Computed values

compound  case  method  shortest C–Mo interatomic distance [Å]  net Bader charge of the C solute atom [e]  Voronoi volume of the C solute [Å³]
C interstitial at the asymmetric Σ33 (-2 -13 5)/(-3 -3 2) grain boundary in bcc Mo (misorientation angle 33.6°)  number 48 of 76 candidate sites, most stable first, ranked by a machine-learned force field, solute areal density 0.72 nm⁻²  DFT (r2SCAN)  1.95  -1.56  9.4